Calculated properties

Calculations on SnGe₂O₆ [C2] with PBE (remark: doubtful) yield a directionally averaged hole effective mass (harmonic mean) of 2.158 m₀.
With r²SCAN, we obtain for calcium stannate [R3̄] (remark: doubtful) a directionally averaged hole effective mass (harmonic mean) of 2.276 m₀.
With revTPSS, we obtain for InGa3P3As [P1] a directionally averaged hole effective mass (harmonic mean) of 0.171 m₀.
With r²SCAN, we obtain for Ba2SrHfTi2O9 [Cmmm] (remark: doubtful) a directionally averaged hole effective mass (harmonic mean) of 1.246 m₀.
With PBEsol, we obtain for Al₂GaIn₂As₅ [Cm] a directionally averaged hole effective mass (harmonic mean) of 0.106 m₀.
With LDA, we obtain for an isolated sheet of α-tin selenide [Pnma] (3 layers) (remark: doubtful) a directionally averaged hole effective mass (harmonic mean) of 0.209 m₀.
With LDA, we obtain for palladium thiophosphate [P3̄m1] a directionally averaged hole effective mass (harmonic mean) of 1.195 m₀.
With PBE, we obtain for Hg₂CdZn₃S₆ [P1] a directionally averaged hole effective mass (harmonic mean) of 0.277 m₀ and an energy relative to the composition-weighted average of ZnHgS₂ and ZnCdS₂ in their Cm forms of -0.188 meV per atom.
With GLLB-SC, we obtain for Bi₃SbTe₆ [Pm] a directionally averaged hole effective mass (harmonic mean) of 0.176 m₀.
With PBEsol+D3(BJ), we obtain for GaAl₂In₃N₆ [P31m] a directionally averaged hole effective mass (harmonic mean) of 0.374 m₀.
With PBEsol, we obtain for Ag₄KCs₃O₄ [Imm2] (remark: doubtful) a directionally averaged hole effective mass (harmonic mean) of 2.665 m₀.
With PBEsol+D3, we obtain for Sn₃MgO₄ [Amm2] a directionally averaged hole effective mass (harmonic mean) of 0.873 m₀, an arithmetic mean of the Voigt and Reuss shear moduli of 22.66 GPa and a modulus of elasticity (Hill average) of 57.60 GPa.
With r²SCAN, we obtain for Zn₄MgO₅ [Imm2] (remark: doubtful) a directionally averaged hole effective mass (harmonic mean) of 0.708 m₀.
With r²SCAN, we obtain for SnK₈Si₃O₁₂ [Pm] (remark: doubtful) a directionally averaged hole effective mass (harmonic mean) of 1.700 m₀.
Calculations on an isolated sheet of ZnMgCl₄ [P2/m] (1 layer) with GLLB-SC (remark: doubtful) yield a directionally averaged hole effective mass (harmonic mean) of 1.216 m₀.
With r²SCAN, we obtain for SnZn₂Mg₂SiO₈ [Imm2] (remark: doubtful: two programs disagree under PBEsol) a directionally averaged hole effective mass (harmonic mean) of 1.393 m₀.
With LDA, we obtain for an isolated sheet of indium monotelluride [R3m] (2 layers) a directionally averaged hole effective mass (harmonic mean) of 1.314 m₀.
Calculations on Sn₂Hf₂Se₇S [Cm] with vdW-DF-cx yield a directionally averaged hole effective mass (harmonic mean) of 0.613 m₀.
Calculations on ZnCd₄SeS₄ [Cm] with PBEsol yield a directionally averaged hole effective mass (harmonic mean) of 0.268 m₀ and an energy relative to the composition-weighted average of Cd₄ZnS₅ and Cd₄ZnSe₅ in their Cm forms of 3.082 meV per atom.
With r²SCAN, we obtain for an isolated sheet of AgScP₂S₆ [P3̄1c] (2 layers) (remark: doubtful: the k-points may have missed a band edge, or a crossing of bands) a directionally averaged hole effective mass (harmonic mean) of 1.979 m₀.
With PBE+D3(BJ)+U, we obtain for Li4Zn3CdAs4 [P-43m] a directionally averaged hole effective mass (harmonic mean) of 0.174 m₀, an arithmetic mean of the Voigt and Reuss shear moduli of 41.97 GPa, a modulus of elasticity (Hill average) of 102.2 GPa, a highest Γ-point phonon frequency of the simulation cell of 391.2 cm⁻¹, an energy relative to the composition-weighted average of LiCdAs and LiZnAs in their F4̄3m forms of 7.059 meV per atom and a Hill-averaged Poisson ratio of 0.218.
With PBE, we obtain for ZnMg₄O₅ [I4/m] (remark: doubtful) a directionally averaged hole effective mass (harmonic mean) of 2.272 m₀.
Calculations on In3P2As [I-4m2] with PBE+D4 yield a directionally averaged hole effective mass (harmonic mean) of 0.070 m₀.
With PBEsol, we obtain for SnHf₃Ge₂Si₂O₁₆ [P1] (remark: doubtful) a directionally averaged hole effective mass (harmonic mean) of 3.073 m₀.
Calculations on BiSb3Se4Te2 [Pm] with SCAN yield a directionally averaged hole effective mass (harmonic mean) of 0.291 m₀.
With PBE+D3(BJ), we obtain for a sheet of SnGeS2Se2 [Cm] (1 layer) (remark: doubtful: the gap is so narrow that the bands may be inverted) a directionally averaged hole effective mass (harmonic mean) of 0.320 m₀.
Calculations on α-quartz germanium dioxide with LDA (remark: doubtful) yield a directionally averaged hole effective mass (harmonic mean) of 4.934 m₀.
With LDA, we obtain for Ca6As3Br2Cl [P31m] (remark: doubtful) a directionally averaged hole effective mass (harmonic mean) of 1.004 m₀.
Calculations on Sr2HfZrO6 [I4/m] with PBEsol (remark: doubtful) yield a directionally averaged hole effective mass (harmonic mean) of 2.323 m₀.
With PBE, we obtain for CuSc₃S₃Se₂ [P6̄2m] a directionally averaged hole effective mass (harmonic mean) of 1.439 m₀, an arithmetic mean of the Voigt and Reuss shear moduli of 3.55 GPa, a modulus of elasticity (Hill average) of 10.37 GPa, a stiffness matrix element C11 of 67.64 GPa, a stiffness matrix element C12 of 57.21 GPa and a stiffness matrix element C13 of 28.41 GPa.
With PBE, we obtain for HgMg₅SSe₅ [Cm] (remark: doubtful) a directionally averaged hole effective mass (harmonic mean) of 0.866 m₀.
Calculations on In₂GeSiO₇ [Cm] with PBEsol (remark: doubtful) yield a directionally averaged hole effective mass (harmonic mean) of 2.344 m₀.